Computed values

* cubic Cr6AlSi (Pm-3): r²SCAN + SOC magnetic anisotropy constant 0.0061 MJ/m³, magnetic anisotropy energy 0.0006 meV per magnetic atom
* tetragonal FeNiGa2 (P4/mmm): r²SCAN + SOC magnetic anisotropy constant -0.59 MJ/m³, magnetic anisotropy energy -0.18 meV per magnetic atom
* V3MnAl2 (P4mm): r²SCAN + SOC magnetic anisotropy constant 0.12 MJ/m³, magnetic anisotropy energy 0.015 meV per magnetic atom
* tetragonal MnCoAl2 (P4/mmm): r²SCAN + SOC magnetic anisotropy constant 0.49 MJ/m³, magnetic anisotropy energy 0.15 meV per magnetic atom, magnetic anisotropy field 2.0 T, magnetic hardness parameter 1.30, bound on the energy product 72 kJ/m³
* orthorhombic FePdPt14 (Amm2): r²SCAN + SOC magnetic anisotropy constant 1.02 MJ/m³, magnetic anisotropy energy 1.5 meV per magnetic atom, magnetic anisotropy field 6.8 T, magnetic hardness parameter 3.00, bound on the energy product 28 kJ/m³
* Co2Pt (C2/m): r²SCAN + SOC magnetic anisotropy constant 1.21 MJ/m³, magnetic anisotropy energy 0.14 meV per magnetic atom, magnetic anisotropy field 2.3 T, magnetic hardness parameter 0.92, bound on the energy product 362 kJ/m³
* triclinic Ni6Pt2Sb (P-1): r²SCAN + SOC magnetic anisotropy constant 0.51 MJ/m³, magnetic anisotropy energy 0.091 meV per magnetic atom, magnetic anisotropy field 3.6 T, magnetic hardness parameter 2.23, bound on the energy product 26 kJ/m³
* tetragonal YMnPd6 (P4/mmm): r²SCAN + SOC magnetic anisotropy constant -0.28 MJ/m³, magnetic anisotropy energy -0.23 meV per magnetic atom
* rhombohedral CaMg2Ni9 (R-3m): r²SCAN + SOC magnetic anisotropy constant 0.27 MJ/m³, magnetic anisotropy energy 0.029 meV per magnetic atom
* tetragonal MnNi9In2 (P4/mmm): r²SCAN + SOC magnetic anisotropy constant 0.070 MJ/m³, magnetic anisotropy energy 0.011 meV per magnetic atom, magnetic anisotropy field 0.29 T, magnetic hardness parameter 0.49, bound on the energy product 72 kJ/m³
* tetragonal FeMoO4F (P4/nmm): r²SCAN + SOC magnetic anisotropy constant -0.24 MJ/m³, magnetic anisotropy energy -0.14 meV per magnetic atom
* WMn2Pt9 (P4/mmm): r²SCAN + SOC magnetic anisotropy constant -0.76 MJ/m³, magnetic anisotropy energy -0.43 meV per magnetic atom
* hexagonal Sc3Zr3MnSb2 (P-62m): r²SCAN + SOC magnetic anisotropy constant -0.26 MJ/m³, magnetic anisotropy energy -0.32 meV per magnetic atom
* hexagonal VNi6Pt (P-6m2): r²SCAN + SOC magnetic anisotropy constant -3.25 MJ/m³, magnetic anisotropy energy -1.8 meV per magnetic atom
* tetragonal SrCo2Zn9 (I41/amd): r²SCAN + SOC magnetic anisotropy constant 0.0054 MJ/m³, magnetic anisotropy energy 0.0031 meV per magnetic atom
* KTl2V3F12 (R-3m): r²SCAN + SOC magnetic anisotropy constant 0.10 MJ/m³, magnetic anisotropy energy 0.062 meV per magnetic atom, magnetic anisotropy field 1.1 T, magnetic hardness parameter 1.47, bound on the energy product 12 kJ/m³